First-principles data

Crystal & Symmetry & Case & Theory & Remark & Result \\
\hline
Al$_{2}$MgP$_{2}$ & #194 & - & DFT-PBEsol & - & volume 19.3 Å³ per atom \\
CoNi5 & P-62m & +1% biaxial strain in the (0001) plane & DFT-PBEsol & - & net magnetic moment 0.83 μB per atom \\
ordered In$_{0.25}$Sc$_{0.75}$N & #44 & on the lattice of GaSc3N4 & GAM & - & hole mass (harmonic mean over directions) 0.501 m_e \\
MgHg2S3 & Cm & Imm2 order & PET-OMAD-S (machine-learned potential) & - & volume 24.3 Å³ per atom \\
Ca$_{2}$InLaS$_{4}$ & #10 & +1.2% biaxial strain in the (001) plane & DFT-PBEsol & - & volume 24.8 Å³ per atom \\
AsBa$_{2}$GaSn & #11 & - & DFT-PBEsol & - & volume 34.4 Å³ per atom \\
BaLaMn2S5 & P4/mmm & -1.5% biaxial strain in the (001) plane & PBEsol+SOC & - & net magnetic moment 0.92 μB per atom \\
GeO$_{3}$Sn & #11 & - & r2SCAN+D3(BJ) & doubtful: it relaxed to a cell whose proportions differ from the given one's by over 8% & hole mass (harmonic mean over directions) 1.056 m_e \\